First-principles data

Ca6Ge2SO (Fm-3m) was studied in SevenNet-0 (machine-learned potential), where its heat of formation equals -1.3 eV atom⁻¹.
A free-standing 2D crystal of 1T-hafnium disulfide (P3̄m1) (1 ML) was studied in DFT-LDA (remark: doubtful: it includes the strain energy of another functional's geometry), where its heat of formation equals -1.7 eV atom⁻¹.